| Crystal | Symmetry | System | Functional | Surface energy [J/m2] |
|---|---|---|---|---|
| titanium arsenide | P6₃/mmc, #194 | (10-10) surface, terminated by As (out of Ti₂As), with 2 Ti (out of Ti₂As) and 2 As beneath | DFT (r2SCAN) | 1.16 |
| ScIr3Si7 | R-3c | (0001) surface, ending in half a plane of Sc over 3 Si | DFT (r2SCAN) | 1.78 |
| Sr₆Se₅S | C2/m, #12 | (010) surface, Sr₂Se₂-terminated, with Sr₂SeS beneath | r2SCAN+rVV10 | 0.92 |
| CoGa4 | R-3m | (01-12) surface, ending in 2 Ga over Co | DFT (r2SCAN) | 1.16 |
| Sc3ZrN4 | Cmmm | (110) surface, ending in half a plane of Sc over 2 N | DFT (r2SCAN) | 3.00 |
| B2 NiGa | Pm-3m | (100) surface, ending in half a plane of Ga over Ni | DFT (r2SCAN) | 1.79 |
| oP10-iron tetraboride | - | (101) surface, B-terminated, with B and Fe beneath | DFT (r2SCAN) | 1.81 |
| HfPdGe | P2₁/m, #11 | (11-3) surface, PdGe₃-terminated, with 2 Hf beneath | DFT (r2SCAN) | 1.71 |
| RhSi3P3 | P21 | (101) surface, ending in Si over 2 P | DFT (r2SCAN) | 1.32 |
| Pt₂GaSn | P2₁/m, #11 | (001) surface, Ga-terminated, with 2 Pt beneath | DFT (r2SCAN) | 1.05 |
| AgGaGeSe₄ | I-4, #82 | (100) surface, terminated by a half layer of Se, with a half layer of Se and AgGaGe beneath | r2SCAN+rVV10 | 0.55 |
| alpha-PbO2-type zinc difluoride | - | (011) surface, F-terminated, with Zn beneath | DFT (r2SCAN) | 0.71 |
| Pb2UTeO8 | P21/c | (010) surface, ending in O over Pb | DFT (r2SCAN) | 0.69 |
| Y₃C₂ | P-3m1, #164 | (0001) surface, Y-terminated, with C beneath | r2SCAN+rVV10 | 0.67 |
| CuSnF6 | P-1 | (10-1) surface, ending in half a plane of F over 2 F, CuSn, 2 F and 2 F | DFT (r2SCAN) | 0.34 |
| Ti₅AlSb₂ | I4/mcm, #140 | (101) surface, Ti-terminated, with Sb beneath | DFT (r2SCAN) | 1.68 |
| Tl2CO3 | C2/m | (001) surface, ending in O over Tl | r2SCAN+rVV10 | 0.25 |
| Cs₂ReO₃Cl₃ | Pnma, #62 | (101) surface, terminated by 2 Cl, with CsCl beneath | r2SCAN+rVV10 | 0.27 |
| Ba₃Pt₄In₄ | Immm, #71 | (011) surface, Ba-terminated, with In and Pt beneath | DFT (r2SCAN) | 0.62 |
| molybdic oxide | Pc, #7 | (010) surface, O-terminated, with a half layer of O and O beneath | r2SCAN+rVV10 | 0.52 |
| SrSbSe2F | P4/nmm | (100) surface, ending in SrSbSe2F over SrSbSe2F | r2SCAN+rVV10 | 0.55 |
| Zn₃P₂S₈ | P-4n2, #118 | (100) surface, terminated by a half layer of P₂S₄, with 2 S beneath | DFT (r2SCAN) | 0.48 |
| RhTe₆Br₃ | R-3c, #167 | (02-21) surface, terminated by 2 Te, with Te beneath | r2SCAN+rVV10 | 0.41 |
| Co₆GaAl₅ | Cmmm, #65 | (021) surface, terminated by a half layer of Ga, with Co beneath | DFT (r2SCAN) | 2.64 |
| Cs3HgBr5 | Pnma | (001) surface, ending in Br over Br and 2 Cs | r2SCAN+rVV10 | 0.23 |
| La₆AsTe₃S₂ | C2/m, #12 | (131) surface, terminated by 3 La, with AsTe₃S₂ beneath | r2SCAN+rVV10 | 0.71 |
| Ca₂Pd₂In | C2/c, #15 | (110) surface, terminated by a half layer of Ca, with Pd beneath | DFT (r2SCAN) | 0.92 |
| BaPd2P2 | P4/mmm | (101) surface, ending in half a plane of Pd over P | DFT (r2SCAN) | 0.86 |
| VAs | Cmcm | (111) surface, ending in half a plane of V over As | DFT (r2SCAN) | 1.36 |
| HfTi4N4 | I4/m | (001) surface, ending in HfTi4N4 over HfTi4N4 | DFT (r2SCAN) | 1.59 |
| Al₂GeTe | I-42d, #122 | (110) surface, Al-terminated, with GeTe beneath | r2SCAN+rVV10 | 0.79 |
| TeSe₂ | C2/m, #12 | (100) surface, Se-terminated, with Te beneath | r2SCAN+rVV10 | 0.13 |